Calculations on interstitial H in amorphous In-W-Zn oxide (In:W:Zn = 3:1:2) (155-atom sample no. 5, Fermi level at the conduction band minimum, against ½H2) with r2SCAN meta-GGA (remark: a learned potential made the glass; not checked against measurements; includes a lasting rearrangement of the glass) yield an energy of formation at the most favourable site as a hydroxyl group with two neighbouring trapped electrons (charge -1) of -1.09 eV.
With DD-PBE0, we obtain for interstitial hydrogen in amorphous tin zinc oxide (Sn:Zn = 1:2) (simulation cell of 154 atoms, sample ID 3, Fermi level at the conduction band bottom, energies vs. ½H2) (remark: a learned potential made the glass; not checked against measurements; includes a lasting rearrangement of the glass) an energy of formation at the most favourable site as a hydroxyl group with two neighbouring trapped electrons (charge -1) of -0.88 eV.